Computed values

At the rev-vdW-DF2 level, the band of the O-H stretch of hydrogen-bonded OH bonded to Hf (one mode per cell) at the reacting site after the step O-Hf(C5H5)(NMe2)(OH)* + H2O → O-Hf(C5H5)(OH)2* + HNMe2 (earlier: HfCp(NMe2)3 binds at O-H and loses NMe2 as HNMe2, then H2O replaces the grafted group's NMe2 with OH, releasing HNMe2) on α-cristobalite SiO2(101) with a single-silanol density of 4.9 nm⁻² (supercell cross-section 1.6 nm²) (remark: the product may have lower forms) shows an average bond length for the stretching mode of 0.979 Å.
At the DFT (PBEsol) level, the band of the N-C stretch of CH3 bonded to N (one mode per cell) at the reacting site after the step Si-H* + Hf(NEtMe)4 → Si-NEtMe* + HfH(NEtMe)3 on Si(100)-(2×1):H with one H bonded to each Si of every dimer (supercell cross-section 1.2 nm²) (remark: the product may have lower forms) shows an average bond length for the stretching mode of 1.450 Å.
According to DFT (PBEsol), the band of the symmetric C-H stretch of CH3 bonded to three Ru (2 modes per cell) at the reacting site before the step AlMe2* → AlMe* + Me* (earlier: AlMe3 monomer dissociates at its bond to Me) on clean Ru(0001) (supercell cross-section 1.0 nm²) (remark: one Me had left the Al atom beforehand, which the equation doesn't show; other bonds also changed, which the equation doesn't show) has an average bond length for the stretching mode of 1.136 Å.
At the r2SCAN+rVV10 level, the band of the O-H stretch of OH bonded to two Hf (the lower in wavenumber of 2 such; one mode per cell) at the reacting site after the step O-HfCl3* + H2O → O-HfCl2(OH)* + HCl (earlier: HfCl4 binds at O-H and loses Cl as HCl) on amorphous HfO2 with a surface OH density of 6.7 nm⁻² (supercell cross-section 1.2 nm²) (remark: one small patch, and a learned potential made the glass; the product may have lower forms) shows an average bond length for the stretching mode of 0.968 Å and a Cartesian interatomic force constant along the bond of 47.2 eV/Å².
According to DFT (PBEsol), the band of the symmetric N-H stretch of NH2 bonded to Hf (the higher in wavenumber of 2 such; one mode per cell) at the reacting site before the step N-HfCl(NH2)2* + NH3 → N-Hf(NH2)3* + HCl (earlier: HfCl4 binds at N-H and loses Cl as HCl, then NH3 replaces the grafted group's Cl with NH2, releasing HCl (twice)) on NH2/NH-terminated β-Si3N4(0001) (6.0 NH2 nm⁻², 6.0 NH nm⁻²) (supercell cross-section 1.5 nm²) has an average bond length for the stretching mode of 1.023 Å.
According to r2SCAN+rVV10, the band of the antisymmetric Mo-O stretch of O bonded to Mo and Ni (one mode per cell) at the reacting site after the step MoO2Cl2 → MoO2Cl* + Cl* on bare Ni(111) (0.8 nm² cell) (remark: the product may have lower forms) has an average bond length for the stretching mode of 1.756 Å and a Cartesian interatomic force constant along the bond of 32.6 eV/Å².
At the DFT (PBEsol) level, the band of the antisymmetric C-H stretch of CH2 bonded to C and three Mo (one mode per cell) at the reacting site before the step Et* + H* → C2H6 (earlier: C2H6 dissociates at a bond to H) on clean Mo(110) (supercell cross-section 1.1 nm²) shows an average bond length for the stretching mode of 1.145 Å.
According to rev-vdW-DF2, the band of the antisymmetric W-F stretch of F bonded to W (mixed with the W-O stretch of OH bonded to Ga and W; the lower in wavenumber of 2 such; one mode per cell) at the reacting site before the step O-WF5* + H2O → O-WF4(OH)* + HF (earlier: WF6 binds at O-H and loses F as HF) on amorphous InGaZnO4 with a surface OH density of 6.9 nm⁻² (supercell cross-section 1.2 nm²) (remark: one small patch, and a learned potential made the glass) has an average bond length for the stretching mode of 1.923 Å.
According to DFT (PBEsol), the band of the C-H stretch of CH bonded to two C and Ru (the lower in wavenumber of 2 such; 3 modes per cell) at the reacting site after the step Ru(chd)(CO)3 → Ru(chd)(CO)2* + CO (chd = 1,3-cyclohexadiene) on hydroxyl-terminated α-Al2O3(0001) (15.3 μ-OH/nm²) (supercell cross-section 1.4 nm²) (remark: the product may have lower forms) has an average bond length for the stretching mode of 1.099 Å.
At the rev-vdW-DF2 level, the band of the N-C stretch of CH2 bonded to C and N (mixed with the rock of CH3 bonded to N; the higher in wavenumber of 2 such; one mode per cell) at the reacting site after the step Ge-H* + Hf(NEtMe)4 → Ge-Hf(NEtMe)3* + HNEtMe on Ge(100)-(2×1):H with one H bonded to each Ge of every dimer (supercell cross-section 1.3 nm²) (remark: the product may have lower forms) shows an average bond length for the stretching mode of 1.452 Å.
At the DFT (PBEsol) level, the band of the antisymmetric Hf-Cl stretch of Cl bonded to Hf (one mode per cell) at the reacting site after the step S-H* + HfCl4 → S-HfCl3* + HCl on H2S/zb-ZnS(110) (one molecule per top-layer Zn, 1/3 dissociated into SH and H) (supercell cross-section 1.2 nm²) (remark: the product may have lower forms) shows an average bond length for the stretching mode of 2.343 Å.